Formula	Space group	Theory	Remark	Energy of mixing from MnB2 and WB2 in the R-3m structure [meV/atom]
MnWB4	P21/m, #11	r2SCAN	doubtful	-3.834
MnW3B8	Pm, #6	LDA	doubtful: it includes the strain energy of another functional's geometry	49.17